Within transition-state theory on r2SCAN+rVV10, the reaction Si-CH3 + H2 → Si-H + CH4 of one molecule with one Si-CH3 bond in amorphous SiCN:H with a hydrogen content of 39 at.% (simulation cell Si$_{36}$N$_{22}$C$_{28}$H$_{54}$) (one bond selected for low E$_{TS}$, r = 1.86 Å, θ(Si–C–X) = 109°/112°/113°, nearest neighbors of attacked Si: 3 N and 1 C, of leaving C: 3 H and 1 Si) (remark: not checked against measurements; the glass is a bond-switching model; other bonds change too; no tunnelling or back reaction) is found to have a log10 of the attempt frequency in s⁻¹ at 900 °C, including the zero-point energy factor of 8.5.